Compound  Space group  System  Functional  Surface energy σ [J m⁻²]
orthorhombic Hf-Ta compound HfTa3(010) surface  #65  9.5 Å thick layer  GGA-PBEsol  2.25